Calculated properties

- TaN (P6_3/mmc, no. 194): GGA-PBEsol resistivity times mean free path, ρλ (in the basal plane) 33.52 10⁻¹⁶ Ω m², resistivity times mean free path, ρλ (along c) 18.35 10⁻¹⁶ Ω m²
- PtAg2 (P-3m1, no. 164): GGA-PBEsol resistivity times mean free path, ρλ (in the basal plane) 8.007 10⁻¹⁶ Ω m², resistivity times mean free path, ρλ (along c) 14.24 10⁻¹⁶ Ω m²
- WC-type TaC: r²SCAN resistivity times mean free path, ρλ (in the basal plane) 5.983 10⁻¹⁶ Ω m², resistivity times mean free path, ρλ (along c) 11.38 10⁻¹⁶ Ω m²
- rock-salt ZrN, +2.4% biaxial strain in the (001) plane: r²SCAN resistivity times mean free path, ρλ (in the basal plane) 7.114 10⁻¹⁶ Ω m², resistivity times mean free path, ρλ (along c) 6.633 10⁻¹⁶ Ω m², energy relative to the unstrained cell 24.23 meV/atom, mean in-plane stress, positive in tension 12.46 GPa
- PtTe (P-6m2), on the lattice of ZrTe: GGA-PBEsol resistivity times mean free path, ρλ (in the basal plane) 10.87 10⁻¹⁶ Ω m², resistivity times mean free path, ρλ (along c) 7.941 10⁻¹⁶ Ω m²
- Cu, -0.8% biaxial strain in the (001) plane: RPBE resistivity times mean free path, ρλ (in the basal plane) 6.940 10⁻¹⁶ Ω m², resistivity times mean free path, ρλ (along c) 6.852 10⁻¹⁶ Ω m², energy relative to the unstrained cell 0.291 meV/atom, mean in-plane stress, positive in tension -0.806 GPa
- Ir, +1.2% uniaxial strain along [001]: AM05 resistivity times mean free path, ρλ (in the basal plane) 3.731 10⁻¹⁶ Ω m², resistivity times mean free path, ρλ (along c) 3.624 10⁻¹⁶ Ω m²
- Na (P6_3/mmc, no. 194): GGA-PBEsol resistivity times mean free path, ρλ (in the basal plane) 13.89 10⁻¹⁶ Ω m², resistivity times mean free path, ρλ (along c) 13.92 10⁻¹⁶ Ω m², energy relative to the bcc structure -0.73 meV/atom
- NiAgIr2 (P4/mmm), on the lattice of NiAgCu2: GGA-PBEsol resistivity times mean free path, ρλ (in the basal plane) 4.554 10⁻¹⁶ Ω m², resistivity times mean free path, ρλ (along c) 5.074 10⁻¹⁶ Ω m²
- L10 AuCu (P4/mmm), +1% biaxial strain in the (001) plane: GGA-PBEsol resistivity times mean free path, ρλ (in the basal plane) 7.466 10⁻¹⁶ Ω m², resistivity times mean free path, ρλ (along c) 8.672 10⁻¹⁶ Ω m², energy relative to the unstrained cell 1.025 meV/atom, mean in-plane stress, positive in tension 1.048 GPa
- full-Heusler LiPd2Ge, -2% uniaxial strain along [001]: r²SCAN resistivity times mean free path, ρλ (in the basal plane) 7.616 10⁻¹⁶ Ω m², resistivity times mean free path, ρλ (along c) 8.330 10⁻¹⁶ Ω m²
- TiN, +1% uniaxial strain along [111]: GGA-PBEsol resistivity times mean free path, ρλ (in the basal plane) 5.896 10⁻¹⁶ Ω m², resistivity times mean free path, ρλ (along c) 6.159 10⁻¹⁶ Ω m², energy relative to the unstrained cell 1.213 meV/atom, uniaxial stress, positive in tension 4.318 GPa